rearranged form of α-cristobalite SiO2(101) with NH2, after replacing 1.2 NH2 per nm² by Cl, reaction NH2(surface) + HCl(g) → Cl(surface) + NH3(g), 1.63 nm² surface cell
functional: rev-vdW-DF2//r2SCAN+rVV10
remark: not checked against measurements; the surface is metastable, as it has a lower form
average reaction energy from zero to this coverage: -0.28 eV
mean reaction energy between 0.6 nm⁻² and this coverage: -0.34 eV

clean Cu(111), ordered monolayer of the alkyne C14H26 (R-C≡CH → RCC* + ½ H2, R = dodecyl), areal density 5.21 nm⁻², 2-molecule supercell
functional: rev-vdW-DF2
remark: not checked against measurements
energy of reaction per attached molecule starting from the unfunctionalised substrate and the gas (negative if downhill): -1.60 eV
reaction energy per unit area relative to the uncoated surface and gas-phase molecules (negative = favorable): -8.3 eV/nm²
work function of the bare surface: 5.07 eV

Ca-Si co-doped wurtzite GaN with 8.33% Ca and 8.33% Si on the cation sites, unstressed, one Ga40Ca4Si4N48 SQS, uniform polarity inversion across the flat-layer hexagonal state
functional: DFT-r2SCAN
remark: the same calculation in r2SCAN+rVV10 missed its lab check; real films switch at far lower fields
Ec (intrinsic, max. path slope, forward): 43.3 MV/cm
intrinsic switching field from the maximum slope of the energy path, backward: 45.1 MV/cm

bare α-Al2O3 (0001) substrate, C atom (in C9H24HfN3; bonded to 3 H and C; 2.9 Å above the adsorbate-free surface's top heavy atom) of the adsorbed product of the step Hf(NEtMe)4 → Hf(NEtMe)3* + NEtMe*, θ = 0.73 nm⁻²
functional: PBEsol ΔSCF on r2SCAN+rVV10 geometries
remark: its lab check passed, but had no case like this; the product may have lower forms
C 1s core ionization energy (relative to the vacuum level of the surface with no adsorbate, calibrated using one experimental peak): 288.98 eV

the gas-phase abstraction YCl3 + H → YCl2 + HCl
functional: transition-state theory with Eckart tunneling on ωB97M-V//ωB97X-D3(BJ)
remark: not checked against measurements
log10 of the fraction of collisions leading to reaction at 100 °C (high-pressure limit): -10.6
log10 of the fraction of collisions leading to reaction at 200 °C (high-pressure limit): -8.3
log10 of the fraction of collisions leading to reaction at 300 °C (high-pressure limit): -6.9
log10 of the fraction of collisions leading to reaction at 400 °C (high-pressure limit): -6.0

MnP-type NiSi in Pnma, Ru on Ni's site next to a vacancy of Ni, in the lowest form on its migration path
functional: DFT-r2SCAN
remark: a rival form or path lies close; not checked against measurements
trace of the relaxation volume tensor: 1.4 Å³

amorphous InGaZnO4 generated with a cooling rate of 270 K/ps, O atom (bonded to 2 In and 2 Zn at 2.03 to 2.15 Å), non-defective cell, melt-quench realization 2
functional: HSE06 on r2SCAN geometries
remark: such values missed their lab check; a learned potential made the glass
NQCC C_Q for ¹⁷O: 4.52 MHz

rutile TiO2 with 2 Al for Ti and 1 O vacancy in 16 formula units, lowest arrangement found, (101) film strained 50% of the way to the lattice of SnO2, space group P1, the ideal rutile cell's axes
functional: DFT (LDA)
remark: the same calculation in PBEsol on the r2SCAN+rVV10 structure missed its lab check; the rutile cell can't hold a distortion that may lower it; for one orientation of the dopants
high-frequency dielectric constant along a: 6.05
optical dielectric constant along the b axis: 6.06
optical dielectric constant along the c axis: 7.54

the gas-phase abstraction Pt(MeCp)(CH3)3 + NH2 → Pt(MeCp)(CH2)(CH3)2 + NH3
functional: r2SCAN-D4//ωB97X-D3(BJ)
remark: the same calculation in ωB97M-V missed its lab check on activation energies
enthalpy of activation at 298 K (doublet pathway, from separated reactants): -3.4 kJ/mol

vapor-phase conversion of WF6 and SiH2Cl2 into WClF5 and SiH2ClF by exchange of ligands
functional: ωB97X-D3(BJ)
ΔS_rxn at 298 K and 1 bar: 19.2 J/(mol K)
ZPE contribution to the enthalpy of reaction: 0.2 kJ/mol

clean W(110), reaction Hf(OtBu)4 → C16H35HfO4* + H* (by C-H scission; Hf(OtBu)4 = tetrakis(tert-butoxo)hafnium) at a full inhibitor layer of trimethoxy(propyl)silane (bound by Si(nPr)(OMe)3 → SiC5H13O2* + CH2O* + ½ H2; 2.0 per nm²), less one molecule per cell,, 1.48 nm² supercell
functional: optB88-vdW//r2SCAN+rVV10
remark: not checked against measurements; the reference layer relaxed to a lower form
ETS relative to the separated reactants: -0.78 eV
surface reaction barrier starting from the adsorbed state: 0.83 eV
change in transition-state energy due to the inhibitor (inhibited − uninhibited, most favorable site on each): 1.58 eV
energy change of reaction from isolated reactants to adsorbed products: -2.00 eV

the aqueous cleavage of the Si-N bond of Si(NH2)2F-NHSiH3 (a cluster model of silicon nitride) by HO2⁻ (keeping its O-O bond), 3 further explicit waters, etchant at 1 mol/L, associative path
functional: PBE0-D3(BJ)/SMD//B3LYP-D4
remark: this method missed its lab check; probably overstates the barrier, as another protonated group would leave first; ωB97M-V's Si-N barriers are far below those from measured etch rates
Gibbs free energy of activation ΔG‡ at 25 °C for the greatest climb from the reactants or any previously reached minimum (whether or not on the path): 44.8 kJ/mol
log10 of the reaction rate per bond in 1/s from the Eyring equation at 25 °C with 1 M etchant: 5.0